With r²SCAN, we obtain for Cl at the C position in TiMoC2 (space group No. 166) (1 in 14) (remark: doubtful) a substitution energy of 1.17 eV.
Calculations on Bi substituting for W in WMoS4 (space group P-6m2) (1 in 4) with PBE+D3(BJ) yield a substitution energy of 6.26 eV.
With PBEsol, we obtain for Zr at the Nb position in Li2TaNbO6 (space group No. 146) (1 in 4) (remark: doubtful: it includes the strain energy of another functional's geometry) a substitution energy of 0.80 eV.
Calculations on Pd substituting for Co in MnFe6Co (space group P4/mmm) (1 in 4) with PBE yield a substitution energy of 0.63 eV.
With PBEsol, we obtain for In at the Mg position in Mg2Pt3O8 (space group No. 166) (1 in 4) a substitution energy of 3.10 eV.
Calculations on Al substituting for Si (4-fold site) in Sn2GeSi3N8 (space group Imm2) (1 in 6) with PET-OMat-S (machine-learned potential) yield a substitution energy of -0.11 eV.
Calculations on Ga at the Si position (site 2 of 2) in Ge7Si (space group No. 156) (1 in 6) with PBEsol yield a substitution energy of 0.10 eV.
Calculations on Zr at the Nb position in BaNbS3 (space group No. 194) (1 in 6) with PET-OMAD-S (machine-learned potential) yield a substitution energy of -1.63 eV.
Calculations on N substituting for Se in In4SeS3 (space group Pm) (1 in 4) with r²SCAN yield a substitution energy of 3.24 eV.
Calculations on As substituting for S (next to 3 Hf) in HfTiS2Se2 (space group P3m1) (1 in 8) with r²SCAN (remark: doubtful: it includes the strain energy of another functional's geometry) yield a substitution energy of 2.72 eV.
Calculations on Mg at the Al position (site 2 of 3) in Ga3Al3N5P (space group No. 156) (1 in 9) with optB88-vdW (remark: doubtful: the cell isn't fully relaxed) yield a substitution energy of 0.92 eV.
Calculations on Bi at the Ta position in TaNbN2 (space group No. 187) (1 in 9) with PBEsol yield a substitution energy of 6.31 eV.
With PBEsol, we obtain for Si at the Ga position (site 1 of 2) in InGa2As3 (space group No. 4) (1 in 8) (remark: doubtful) a substitution energy of 1.04 eV.
With PBE, we obtain for Br at the Te position in Sn3Se2Te (space group No. 164) (1 in 4) a substitution energy of -0.05 eV.
With r²SCAN, we obtain for Zr at the Nb position in MgTaNbO6 (space group No. 113) (1 in 4) a substitution energy of 0.44 eV.
With PET-OMAD-S (machine-learned potential), we obtain for Hf at the Ta position in θ-TaN (space group No. 187) (1 in 18) a substitution energy of -0.59 eV.